{"compound": "LaCoC2", "space_group": "Cc", "system": "Ni substituting for Co, 1 in 8", "method": "MACE-MPA-0 (machine-learned potential)", "substitution energy E_sub [eV]": 0.04}
{"compound": "Mn3Co", "space_group": "P63/mmc, No. 194", "system": "Mo atom occupying a Mn lattice site (Mo_Mn), substitution level 1/18", "method": "DFT (LDA)", "remark": "doubtful: it includes the strain energy of another functional's geometry", "substitution energy E_sub [eV]": 0.78}